DFT results

H2O adsorbed on amorphous SiO2 with 2.1 OSiMe3 and 2.1 OH per nm², adsorbed as the whole molecule, 0.69 per square nanometre / RPA+rSE@PBEsol//r2SCAN+rVV10 (remark: not checked against measurements; distant slab atoms move, so it may depend on the cell's size; one small patch, and a learned potential made the glass; the surface is metastable, as it has a lower form) / adsorption energy (negative if bound): -0.57 eV
BCl3 on aminated monoclinic-phase HfO2(001), 3.8 μ₂-NH2 and 3.8 μ₂-OH per nm², adsorbed as the whole molecule, 0.95 per square nanometre / r2SCAN+rVV10 (remark: not checked against measurements; the surface is metastable, as it has a lower form) / adsorption energy (negative if bound): -1.65 eV
EtOH adsorbed on bare monoclinic ZrO2(-111), adsorbed as the whole molecule, 0.75 per square nanometre / ωB97M-V//r2SCAN+rVV10 / adsorption energy (negative if bound): -1.51 eV
(di-sec-butylamino)silane adsorbed on bare Cu(111), adsorbed as the whole molecule, 1.14 per square nanometre / rev-vdW-DF2 (remark: the same calculation in r2SCAN+rVV10 missed its lab check) / adsorption energy (negative if bound): -0.98 eV